DFT results

At the SG4 level, Ag2Ga2La3NiSn (space group Amm2, orthorhombic) shows a calculated energy gap of 0.00 eV.